- Ba3CS (Pnma): r2SCAN E_f -0.56 eV per atom
- monoclinic Nb2S3 (P2_1/m): r2SCAN E_f -1.26 eV per atom
- Mo7B2 (P-4m2): r2SCAN E_f -0.23 eV per atom
- V2O5 (Fdd2): r²SCAN+rVV10 E_f -2.42 eV per atom [expt.: V2O5 (Pmmn): formation enthalpy = -2.3 eV/atom (298 K)]
- monoclinic SbB3O6 (C2), no spin: r²SCAN+rVV10 E_f -2.32 eV per atom
- orthorhombic Li2MgMn2O6 (C222_1): r2SCAN E_f -2.29 eV per atom
- θ-aluminum oxide: r²SCAN+U E_f -3.38 eV per atom [expt.: Al2O3 (hexagonal, R-3c): formation enthalpy = -1675 kJ/mol (298.15 K)]
- Te2S3 (P1): r²SCAN+rVV10 E_f 0.03 eV per atom
- orthorhombic Y3AlSb4 (Pmm2), no spin: r²SCAN+rVV10 E_f -0.97 eV per atom
- orthorhombic SrCaZr2N2S2F2 (Pmm2): r2SCAN E_f -2.73 eV per atom
- CdZn2Be2Te5 (I-42d): r²SCAN+rVV10 E_f -0.48 eV per atom
- La2MgNiO5 (P21/m): r²SCAN+U E_f -3.01 eV per atom
- tetragonal LiMnPt2 (P4/mmm): r2SCAN E_f -0.64 eV per atom
- orthorhombic Nb10V14GaSn7H2 (Cmmm): PBEsol E_f -0.14 eV per atom
- tetragonal TiVMnC (I4mm): r2SCAN E_f -0.52 eV per atom
- orthorhombic Tl2PdTe2 (Pbam): r²SCAN+rVV10 E_f -0.36 eV per atom
- orthorhombic CaTi2O4 (Cmcm): r²SCAN+U E_f -3.28 eV per atom
- monoclinic Sr2VO4F (C2/c): r2SCAN E_f -3.31 eV per atom
- PdB3 (P4/mmm): r2SCAN E_f 0.26 eV per atom
- orthorhombic InI (indium(I) iodide) (Cmcm): HSEsol E_f -0.49 eV per atom [expt.: formation enthalpy = -115.9 kJ/mol (orthorhombic, 298 K)]
- orthorhombic HfMnSn2 (Cmmm), no spin: r2SCAN E_f 0.07 eV per atom
- Cr5O9 (C2/c): r²SCAN+U E_f -2.16 eV per atom
- AlZr3N5 (C2/m): r²SCAN+rVV10 E_f -1.79 eV per atom
- orthorhombic SrSc2TiS6 (Pnma): r2SCAN E_f -2.03 eV per atom
- monoclinic CO2 (carbon dioxide) (P2_1): optB86b-vdW E_f -1.13 eV per atom
- orthorhombic GaTaO4 (gallium tantalate) (Pnc2), no spin: r2SCAN E_f -2.66 eV per atom
- monoclinic LiAlB4C4 (P2_1/c): r2SCAN E_f -0.19 eV per atom
- MoO2 (Pbcn), no spin: r²SCAN+rVV10 E_f -2.11 eV per atom [expt.: MoO2 (monoclinic, P21/c): formation enthalpy = -586 kJ/mol (298 K)]
- tetragonal ZnHfWO6 (P-42_1m): r²SCANh E_f -2.64 eV per atom
- NiBBi (Pc): r²SCAN+rVV10 E_f -0.09 eV per atom
- rhombohedral TiSn2As4 (R-3m): r²SCAN+rVV10 E_f -0.13 eV per atom
- rhombohedral LiZn2ScS4 (R3m): r2SCAN E_f -1.44 eV per atom